Simulation summary

Formula, Symmetry, System, Functional, Remark, Result
Ni2Si, "Pnma, no. 62", "random distribution of interstitial oxygen, defect-to-lattice-site ratio 6.2:100", r²SCAN on PBEsol geometries, -, N(E_F) 0.38 states/(eV atom)
amorphous TiO2 surface bearing 4.1 OH groups per nm², -, "reaction O-[C3H9Si]* + Ru(EtCp)2 → O-Ru(EtCp)* + [C3H9Si]EtCp (Ru(EtCp)2 = bis(ethylcyclopentadienyl)ruthenium) at a full inhibitor layer of (dimethylamino)trimethylsilane (bound by SiMe3(NMe2) + H* → SiC3H9* + C2H7N; 3.4 per nm²), less one molecule per cell,, simulation cell cross-section 1.46 nm²", HSE06-D3(BJ)//r²SCAN+rVV10, not checked against measurements; one patch of a glass that a learned potential made, "E_TS relative to the separated reactants 3.35 eV; activation barrier relative to the adsorbed state 4.39 eV; reaction energy with the products still adsorbed, referenced to the separated reactants 2.46 eV; ΔE, separated reactants → separated products 2.85 eV"
Mo(CO)3 adsorbed on the Mo (110) facet, -, -, optB88-vdW//rev-vdW-DF2, the same calculation in rev-vdW-DF2 missed its lab check, "E_f (vs. Mo(s), CH4(g), H2O(g), H2(g)) 2.27 eV"
wurtzite GaN co-doped with Zn (16.7% of cation sites) and Si (16.7% of cation sites), -, "(0001) epitaxial film, 0% biaxial strain, alloy modeled by one Ga32Zn8Si8N48 SQS", PBEsol, not checked against measurements, "static k value perpendicular to the c-axis at fixed strain 10.56; static dielectric constant parallel to c at constant strain, ε_∥^S 11.59"
"amorphous mixed oxide of indium, gallium and zinc in the atomic proportions 2:2:1", -, "O atom (bonded to 1 In, 1 Ga and 1 Zn; 3.31 Å from the defect) at interstitial H (charge -1; as a hydroxyl; nearest metals Ga at 2.4 Å, Zn at 2.4 Å, Ga at 2.6 Å, In at 2.8 Å and Zn at 2.9 Å)", r2SCAN, "such values missed their lab check; a learned potential made the glass; it may ionize in a larger cell; metals trap two of the electrons, and in HSE06 such forms are almost never as stable as charge +1", ¹⁷O quadrupole coupling constant (C_Q) 4.30 MHz; η (EFG) 0.77
Ni + Kr system (two neutral atoms in free space), -, "vs. E_cm, classical scattering on the repulsive part of V(r), lowest state found", scalar-relativistic PBE0, not checked against measurements, transport cross-section σ_tr at E = 100 eV 3.68 Å²; transport cross-section σ_tr at E = 300 eV 2.34 Å²; transport cross-section σ_tr at E = 1000 eV 1.32 Å²; transport cross-section σ_tr at E = 3000 eV 0.677 Å²
cyclo-C(CH2CH3)(O)CCHCHCH_ads at the Ru(10-15) surface, -, -, rev-vdW-DF2, -, smallest bond length between O of the adsorbate and Ru of the surface 2.07 Å; smallest bond length between C of the adsorbate and Ru of the surface 2.04 Å; maximum C–C bond distance in the adsorbate 1.55 Å; d_C–O of the adsorbed species 1.43 Å
"Si dangling bond with one Ge, one O and one Si neighbour near the interface of HfO2/SiO2 on (001)-oriented Si0.75Ge0.25 strained to Si", -, "0.6 Å into the Si0.75Ge0.25 from interface 1, the upper (001) face of Si0.75Ge0.25 against SiO2, total charge 0, reaction: Si-H + H2O → Si-OH + H2", r²SCAN+rVV10, one path at one site in one model; not checked against measurements, activation energy of the forward reaction 3.32 eV
"methylated amorphous SiO2 (a model of SiOCH), with 2.8 Si-CH3 and 1.4 OH per nm²", -, "reaction OH* + toluidine → C7H8N* + H2O (toluidine = p-toluidine), 1.45 nm² cell, gas at 10 Pa", transition-state theory on optB88-vdW//r²SCAN+rVV10, not checked against measurements; one patch of a glass that a learned potential made; the slab may have a lower form, activation energy from the local Arrhenius slope for gaseous product desorption at 250 °C 0.24 eV; log10 of the desorption rate constant of the gaseous product in s⁻¹ at 250 °C 12.1
β-Si3N4(0001) with 6.0 NH2 and 6.0 NH per nm², -, "reaction N-H* + Hf(NEt2)4 → N-Hf(NEt2)3* + HNEt2 (first ligand exchange), 1.50 nm² cell", r²SCAN+rVV10, -, "difference in zero-point energy between the transition state and the adsorbed state -0.10 eV; difference in zero-point energy between the transition state and the separated reactants -0.10 eV; ZPE contribution to the adsorption energy of the precursor state before reaction 0.00 eV; ZPE correction to the reaction energy, separated reactants → separated products 0.00 eV"
HfO2, "P2_1/c, no. 14", "monoclinic baddeleyite phase, a < b < c, β = 100°, strained along the (001) normal, all other strain components zero", r2SCAN, -, strain energy at 9% tensile strain 55.4 meV per atom
coherent Ni/Co(100) film-substrate system with Ni strained to an fcc Co substrate, -, 1 ML, r²SCAN+rVV10, -, "surface work function 4.66 eV; shortest distance between the first layer and substrate Co atoms 2.41 Å; Bader atomic charge averaged over the first layer -0.09 e; abs(μ_spin) per atom (Hirshfeld, top layer) 0.83 Bohr magnetons; surface-layer d-band centre with respect to the Fermi level -1.82 eV"
the reaction 3 Rh(acac)3(g) + 4/3 Si3H8(g) → Rh3Si4(s) + 9 CH3CCH(g) + 63/8 CH2CO(g) + 9/4 CO2(g) + 16/3 H2(g) + 45/8 H2O(g), -, acac: acetylacetonate, ωB97M(2) with measured sublimation enthalpies and rev-vdW-DF2's formation energy of the solid, the same calculation in ωB97M-V missed its lab check, reaction enthalpy ΔH at T = 298 K 18.49 eV
HfZrO4, "Pc, no. 7", "V(O) center, 2Hf+2Zr-coordinated O site (mean 2.19 Å), net spin polarization 1 μB in the +1 charge state and 0 μB in the 0 charge state, +1 state taken in its metastable configuration", HSE06, such energies were too low in their lab check, classical (Franck-Condon) emission energy for radiative electron capture at charge +1 0.84 eV; vertical photoionisation energy for electron release from charge state 0 2.77 eV
bare non-crystalline InGaZnO4, -, "Si atom (in Cl2HSi; bonded to H and 2 Cl, and to O of the surface) of reacted SiHCl3 (split into Cl2HSi (on O and Zn) and Cl (on Ga)), θ = 0.86 nm⁻²", HSE06 ΔSCF on r²SCAN+rVV10 geometries, "its lab check passed, but had no case like this; one small patch, and a learned potential made the glass; other products may be lower", Si 2p3/2 core-electron binding energy (CEBE) from the adsorbate-free substrate's vacuum level on a scale anchored to one measured line 108.78 eV
bare W(110), -, "reaction [S]* + HfCp2Cl2 → Cl* + [S]Hf(C5H5)2Cl* (HfCp2Cl2 = dichlorobis(cyclopentadienyl)hafnium) at a full inhibitor layer of butanethiol (bound by BuSH → C4H9* + S* + ½ H2; 2.7 per nm²), 1.48 nm² cell", r²SCAN+rVV10, not checked against measurements; the separated products may be too high, "ΔE, separated reactants → separated products 4.07 eV"
a-In-Ga-O (In:Ga = 1:2) containing an O_i defect, -, "peroxo species when q = 0, r(O–Ga) = 1.88, 2.12 Å and, for the partner atom, r(O′–Ga) = 2.00, 2.01 Å", r2SCAN, "a learned potential made the glass; not checked against measurements, and a related check on crystals missed; a single hole may be bound too weakly; one site in one model; includes a lasting rearrangement of the glass", effective electron–electron correlation energy U 0.36 eV
gas-phase dissociation Mo(vinyl)F5⁺ (rearranged) → Mo(vinyl)F4 + F⁺, -, -, ωB97M-V//ωB97X-D3(BJ), not checked against measurements, ΔE_diss(0 K) 12.26 eV
a free-standing (111) film of 8 cation layers cut from cubic (Fm-3m) ZrO2, -, "bare, held to its symmetry", r²SCAN on r²SCAN+rVV10 geometries, not checked against measurements; keeps its phase only while its symmetry is held, surface energy γ (mean of both faces) 1.0 J/m^2; ΔE vs. bulk monoclinic (P21/c) 347.9 meV per cation; absolute difference in E_vac between the top and bottom surfaces 0.00 eV
RuO3···Si(O)(NH2)3 product complex formed from RuO4 and Si(NH2)3 in the gas phase, -, "doublet; second reactant: a molecular model of a K centre, which is a threefold Si with an unpaired electron; surface modeled: silicon nitride", ωB97X-D3(BJ), -, "entropy minus the summed entropies of the isolated reactants, all at 1 bar and 298 K -161.0 J/(mol K); ruthenium–nitrogen interatomic distance for the additional bond joining the reactants 2.53 Å; Mayer bond order (MBO) of the additional Ru–N bond linking the reactants 0.25; sum of Hirshfeld charges on the atoms of the first reactant -0.33 e; total spin population on the atoms of the first reactant 0.99"
Hf, "P6_3/mmc, no. 194", migration of the cobalt interstitial, RPBE on r²SCAN geometries, the same calculation in r2SCAN missed its lab check; a lower path may be missing, energy of the highest transition state relative to the substitutional impurity 0.63 eV
4H-SiC, -, "N(i)–N(i) center, 4H polytype, charge -2, Cs symmetry, local vibrational mode: the 4th highest of 6 found about its light atoms, mostly of atoms other than the defect's N and N", r2SCAN, further local modes may be missing, Δω_harm (¹⁴N → ¹⁵N at both defect N sites) -2.2 cm^-1; ¹²C→¹³C isotope shift of the harmonic frequency for one C atom 1.44 Å from the defect's N -25.0 cm^-1
the reaction Mo(NH2)Br4* → MoBr4* + NH2* on Mo/N-terminated β-Mo2N(001), -, -, rev-vdW-DF2, this method puts whole depositions too far uphill, ΔE_rxn (species adsorbed separately) -0.35 eV
V_O with 2 added H near the a-Al2O3/a-InGa3Zn2O8 interface, -, "a-Al2O3 side of interface 1, d = 5.2 Å", HSE06, one site in one model; the passivant doesn't stay bonded at the defect; this method missed its lab check, "E_t − E_v (+4/+2), a-InGa3Zn2O8 2.38 eV"
SiGe (F-43m) with Sb on 3.12% of the Ge sites (7.3×10²⁰ cm⁻³), -, "ordered alloy, periodic array of neutral dopants, at the undoped r2SCAN lattice, no spin-orbit coupling", HSE06 on r²SCAN geometries, this method missed its lab check, "calculated Δ(E_C − E_V) of the pristine host with the same density n of jellium-compensated electrons -0.026 eV; m*_opt (undoped host + jellium, same electron concentration) 0.358 m0; unscreened ħω_p (undoped host, same electron count, jellium background) 1.68 eV"
α-ThSi2-type LaSi2, -, -, RPBE, not checked against measurements, "ballistic conductance per unit area across the (001) plane 0.544 ×10¹⁵ S/m²; ballistic conductance per unit area across the (100) plane 0.553 ×10¹⁵ S/m²; ballistic conductance per unit area across the (110) plane 0.559 ×10¹⁵ S/m²; ballistic conductance per unit area across the (101) plane 0.548 ×10¹⁵ S/m²; ballistic conductance per unit area across the (111) plane 0.559 ×10¹⁵ S/m²; ballistic conductance per area, mean over all planes 0.556 ×10¹⁵ S/m²"
"amorphous mixed oxide of indium, gallium and zinc in the atomic proportions 5:1:6", -, "In atom (bonded to 4 O and 1 H; to 5 O without the defect; 2.28 Å from the defect) at an O vacancy holding one H (charge +1; as H on metal; the missing O was bonded to 2 In and 2 Zn; nearest metals Zn at 2.0 Å, In at 2.2 Å, Zn at 2.2 Å, In at 2.3 Å and Ga at 3.7 Å)", r2SCAN, "such values missed their lab check, which had only other elements; a learned potential made the glass", ¹¹⁵In quadrupolar coupling constant C_Q 242 MHz; η (EFG) 0.29
interstitially incorporated Sn in amorphous TiSi, -, "initially placed in the largest voids and relaxed, averaged over sites", PBEsol on r²SCAN geometries, not checked against measurements; a learned potential made the glass, heat of solution relative to bulk Sn 1.26 eV
an isolated pair of neutral N and Ar atoms, -, "lowest electronic state found, classical scattering by the repulsive part of the potential, N striking Ar at rest, by laboratory energy", scalar-relativistic r²SCAN, not checked against measurements, elastic stopping cross section at 135 eV 107 eV Å²; elastic stopping cross section at 405 eV 183 eV Å²; elastic stopping cross section at 1351 eV 251 eV Å²; elastic stopping cross section at 4052 eV 294 eV Å²
V3Si, "Pm-3n, no. 223", "disorder due to antisite defects, long-range atomic order 0.75, ordered limit 1, random limit 0", r²SCAN on PBEsol geometries, -, N(E_F) 0.92 states/(eV atom); excess energy per atom over the defect-free crystal 0.088 eV per atom
Si0.5Ge0.5(100)-(2×1) with one Cl per dimer atom, -, "etch step (*Si)2GeCl2 → the surface without it + GeCl2(g) (GeCl2 leaving; once the site has reacted with 1 Cl2), four-coordinate germanium site, initial bond distances 2.14 and 2.24 Å to chlorine, 2.37 and 2.46 Å to silicon, 1.22 nm² cell", RPBE//r²SCAN+rVV10, r2SCAN+rVV10 missed its lab check on barriers; a lower path may exist; includes the strain of a crowded layer; one random arrangement of the alloy, "activation energy 0.94 eV; activation energy of the reverse reaction, measured from the adsorbed products 1.55 eV"
the gas-phase ion-pair formation e⁻ + BH2(NMe3) → BH(NMe3)⁺ + H⁻ + e⁻, -, -, CCSD(T)//ωB97X-D3(BJ), not checked against measurements, 0 K thermochemical threshold energy 9.07 eV